Calculated properties

Na2ScO6I in R-3, no. 148; MACE-MPA-0 (machine-learned potential); bulk modulus: 100 GPa